Calculated properties

* VSi2 (10-12) surface (#180), outer planes as cut: Si2/Si/VSi/V at depths of 0.0/0.4/0.8/1.2 Å: r2SCAN+rVV10//rev-vdW-DF2 (remark: not checked against measurements) surface energy per unit area (at mid-range chemical potentials) 2.35 J/m²